Q: What does DFT (PBE) give for Sc2OSeTe in R3m?
A: The electronic density of states near the Fermi level (within about 0.2 eV) is 0.167 states/eV per atom.

Q: What does DFT (LDA) give for Co2NiSi6(11-20) surface in P-3m1 (3.8-Å-thick slab)?
A: The electronic density of states near the Fermi level (within about 0.2 eV) is 0.506 states/eV per atom.